{"formula": "PdF4", "sg": "P2/c", "xc": "r²SCAN with spin–orbit coupling", "valence spin splitting [meV]": 0.00, "valence spin splitting coefficient α [eV Å]": 0.00, "conduction spin splitting [meV]": 0.00, "conduction spin splitting coefficient α [eV Å]": 0.00}
{"formula": "NaGa(TeO3)2", "sg": "Pbca", "xc": "r²SCAN with spin–orbit coupling", "valence spin splitting [meV]": 0.00, "valence spin splitting coefficient α [eV Å]": 0.00, "conduction spin splitting [meV]": 0.00, "conduction spin splitting coefficient α [eV Å]": 0.00}
{"formula": "monoclinic Ac2Cs3LaTe6", "sg": "C2/m", "xc": "r²SCAN with spin–orbit coupling", "valence spin splitting [meV]": 0.00, "valence spin splitting coefficient α [eV Å]": 0.00, "conduction spin splitting [meV]": 0.00, "conduction spin splitting coefficient α [eV Å]": 0.00}
{"formula": "monoclinic Ag2F6NaY", "sg": "C2/m", "xc": "r²SCAN with spin–orbit coupling", "valence spin splitting [meV]": 0.00, "valence spin splitting coefficient α [eV Å]": 0.00, "conduction spin splitting [meV]": 0.00, "conduction spin splitting coefficient α [eV Å]": 0.00}